When the reaction O-H* + Hf(NMe2)4 → O-Hf(NMe2)3* + HNMe2 (Hf(NMe2)4 = tetrakis(dimethylamido)hafnium) at a full inhibitor layer of trimethoxy(propyl)silane (bound by Si(nPr)(OMe)3 + H* → SiC5H13O2* + CH4O; 2.5 per nm²) on amorphous HfO2 with 6.7 OH per nm² (1.19 nm² cell, gas at 10 Pa) is calculated with transition-state theory on r2SCAN+rVV10 (remark: not checked against measurements; an unconfirmed saddle; one patch of a glass that a learned potential made; with estimated vibrations), the log10 of the site-normalized net reaction rate in s⁻¹ at 150 °C, with competing channels neglected is -27.0, the log10 of the site-normalized net reaction rate in s⁻¹ at 250 °C, with competing channels neglected is -22.9 and the log10 of the site-normalized net reaction rate in s⁻¹ at 350 °C, with competing channels neglected is -20.1.
We ran PBEsol ΔSCF on r2SCAN+rVV10 geometries on an In atom (in C2H6In; bonded to 2 C, and to Cl of the surface) of reacted InMe3 (split into C2H6ClIn (with Cl from the slab, with no bond to the surface) and CH3 (on Si)) on Cl-terminated Si(100)-(2×1) (one Cl per dimer atom) (coverage 0.85 per nm²) (remark: not checked against measurements; other products may be lower) and found that its ΔBE(In 3d5/2) vs. In bonded to 3 C in InMe3(g) is -0.19 eV.
When an O atom (bonded to 1 In and 2 Ga at 1.79 to 2.18 Å) in amorphous In-Ga-Zn-O (In:Ga:Zn = 1:4:1) (defect-free, quenched sample 2) is calculated with r2SCAN with semicore states (remark: such values missed their lab check; a learned potential made the glass), the ¹⁷O quadrupole coupling C_Q (eQV_zz/h) is 5.01 MHz.
When a surface Co atom (bonded to 7 Si, and to Cl of the adsorbate; 0.5 Å below the adsorbate-free surface's top heavy atom; one of 2 alike) beside reacted SiCl4 (split into Cl2Si (on Co) and 2 × Cl (on Co and Si)) on clean CoSi2(111) with the surface stacking sequence Si/Co/Si (coverage 0.91 per nm²) is calculated with r2SCAN+rVV10 (remark: other products may be lower), the length of the shortest cobalt–silicon bond is 2.24 Å, the d_max(Co–Si) is 2.40 Å and the interatomic distance of the Co-Cl bond (substrate to adsorbate) is 2.37 Å.
We ran r2SCAN-D4//PBE0-D3(BJ) on the gas-phase reaction Hf(OMe)4 + H2S → Hf(OMe)3(SH) + MeOH (remark: not checked against measurements) and found that its ΔH(298 K) of reaction is 32.3 kJ/mol.
When the aqueous cleavage of the Ge-Si bond of GeHF2-SiH3 (a cluster model of SiGe) by HF2⁻ (3 further explicit waters, etchant at 1 mol/L, associative path) is calculated with ωB97M-V/SMD//B3LYP-D4 (remark: this method missed its lab check; the change with temperature is unreliable; B3LYP-D4 and ωB97M-V disagree, so the saddle may be misplaced; ωB97M-V's barriers for Ge and SiGe are far above those from measured etch rates), the ΔG‡ at 80 °C (maximum rise in G from the reactants or any prior minimum) is 158.9 kJ/mol and the log10 of the Eyring rate constant per bond (s⁻¹) at 80 °C and 1 M etchant is -10.6.
When an O atom (bonded to 4 In at 2.17 to 2.35 Å) in amorphous In-Ga-Zn oxide (In:Ga:Zn = 4:2:3) (defect-free, quenched sample 2) is calculated with DFT (r2SCAN) (remark: such values missed their lab check; a learned potential made the glass; the sign means little, as η is near 1), the ¹⁷O quadrupole coupling C_Q (eQV_zz/h) is 2.74 MHz and the electric field gradient asymmetry parameter is 1.
When the reaction [C2H3O2]* + Ru(cymene)(chd) → [C2H3O2]Ru(cymene)* + chd (Ru(cymene)(chd) = (1,3-cyclohexadiene)(p-cymene)ruthenium) at a full inhibitor layer of acetic acid (bound by AcOH → C2H3O2* + ½ H2; 7.6 per nm²) on clean Ru(0001) (1.57 nm² cell) is calculated with optB88-vdW//r2SCAN+rVV10 (remark: not checked against measurements; from a constrained structure, not a true saddle; the constraint may raise the top), the energy of the transition state with respect to the separated reactants is 2.31 eV and the barrier height measured from the adsorbed state is 3.06 eV.
We ran r2SCAN+rVV10 on the reaction RuCp2 → Ru(C5H5)* + C5H5* (RuCp2 = bis(cyclopentadienyl)ruthenium) on amorphous WO3 with 4.1 × 10¹⁴ OH/cm² (model of W native oxide) (1.46 nm² cell) (remark: this method missed its lab check on barriers; from a constrained structure, not a true saddle; one patch of a glass that a learned potential made) and found that its barrier height measured from the adsorbed state is 3.72 eV and its energy of the transition state with respect to the separated reactants is 2.71 eV.
We ran RPBE-D3//r2SCAN+rVV10 on EtSH adsorbed on Ge(100)-(2×1), with one H on each dimer atom (coverage 0.78 per nm², intact) (remark: not checked against measurements) and found that its adsorbate binding energy E_b (more negative = stronger binding) is -0.30 eV.
We ran DFT (r2SCAN) on Ca+Si co-substituted AlN in the zinc blende structure (cation site fractions: Ca 25%, Si 25%) (stress-free, one quasi-random Al24Ca12Si12N48 cell) (remark: not checked against measurements) and found that its lattice constant a is 4.529 Å.
When Al(acac)(CH3)2 adsorbed on Al/Ir-terminated IrAl(110) (acac: acetylacetonate) is calculated with detailed balance with unit sticking on optB88-vdW//rev-vdW-DF2 (remark: the same calculation in rev-vdW-DF2 missed its lab check on binding energies; a bond is so stretched that an adsorbate may be little more than its pieces), the log10 k_des (s⁻¹) at 200 °C is 3.7, the log10 k_des (s⁻¹) at 300 °C is 7.0 and the log10 k_des (s⁻¹) at 400 °C is 9.2.
We ran DFT (r2SCAN) on a Zn atom (bonded to 4 O; 3.43 Å from the defect) at an O vacancy (charge 0; the missing O was bonded to 3 In and 1 Zn; nearest metals Zn at 1.8 Å, In at 2.0 Å, In at 2.5 Å, In at 2.7 Å and Zn at 2.8 Å) in amorphous InZnO_x (In/Zn = 1/1) (remark: such values missed their lab check; a learned potential made the glass) and found that its C_Q(⁶⁷Zn) is -27.7 MHz and its electric field gradient asymmetry parameter is 0.78.
When the reaction cyclo[CCCHCHCH]* → CHCHCCCH* on Co/Si-terminated CoSi(100) precovered with 16.2 Si per nm² (1.17 nm² cell) is calculated with optB88-vdW//rev-vdW-DF2 (remark: the same calculation in rev-vdW-DF2 missed its lab check on clean surfaces' barriers; the surface itself rearranges; the layer rearranges into a lower form than its reference; the barrier may be far too high, as the path may not begin at the reactant's lowest pose; the layer is metastable), the forward barrier E_a,fwd, referenced to the adsorbed reactant is 2.82 eV.
When P on Si's site in Si2N2O (Cmc21) (in its lowest form at each charge) is calculated with hybrid DFT (HSE06) (remark: not checked against measurements), the Fermi level above E_V at which the stable charge state changes between +1 and -1, for a hydrostatic volume change of -1.5% is 4.751 eV, the Fermi level above E_V at which the stable charge state changes between +1 and -1, for a hydrostatic volume change of +1.5% is 4.560 eV, the ε(+1/-1) − E_VBM at -2% biaxial (001) strain is 4.944 eV, the ε(+1/-1) − E_VBM at +2% biaxial (001) strain is 4.412 eV, the (+1/-1) charge transition level above the VBM at -1% strain under uniaxial stress along [100] is 4.690 eV and the (+1/-1) charge transition level above the VBM at +1% strain under uniaxial stress along [100] is 4.610 eV.
We ran DFT-PBEsol on monoclinic (P21/c) ZrO2 where Al and Ti occupy 12.5% and 6.25% of the cation sites and compensating vacancies occupy 3.12% of the O sites (stress-free, one quasi-random Zr26Al4Ti2O62 cell) and found that its tr(ε^S)/3 (static, relative) is 20.2, its smallest principal static relative permittivity, strain-clamped is 17.1, its intermediate principal static dielectric constant at constant strain is 20.5 and its highest principal static relative permittivity at constant strain is 23.1.